First-principles data

At the GGA-PBEsol level, HfSnSi2O8 (space group Pm, monoclinic) shows a shortest Si nearest-neighbour distance of 1.758 Å and a largest Si–ligand distance in the first coordination shell of 1.906 Å.
At the LDA (VWN) level, VWS4 (space group P-6m2, hexagonal) shows a DOS within ~0.2 eV of E_F of 0.504 states/eV per atom and a largest atomic spin magnetic moment of 0.000 Bohr magnetons.